monoclinic HfO2(001) after amination to coverages of 3.8 nm⁻² bridging NH2 and 3.8 nm⁻² bridging OH, MoO2Cl2 adsorbed on a full inhibitor layer of aniline (bound by aniline + NH2* → C6H6N* + NH3; 3.8 per nm²), less one molecule per cell,, 10 Pa gas pressure, 1.06 nm² cell by transition-state theory on r2SCAN+rVV10 (remark: not checked against measurements; the slab has a lower form; with estimated vibrations) => common logarithm of the fraction of sites occupied by the intact molecule at equilibrium at 400 °C, disregarding reactions -2.8